Crystal  System  Functional  Remark  Gain of s electrons in the atom's sphere (relative to the same atom without the defect)
InGaZnO$_{4}$ in the amorphous state  Zn atom (with a share of the trapped electrons; neighbours O at 1.89 and 2.01 Å; nearest metal Ga at 2.48 Å; 1.63 Å from the defect) at an O vacancy (charge 0; the missing O was bonded to 1 Ga and 2 Zn; nearest metals Zn at 1.6 Å, Ga at 1.7 Å, Zn at 1.8 Å, Zn at 2.7 Å and Zn at 3.3 Å)  r2SCAN  a learned potential made the glass  0.06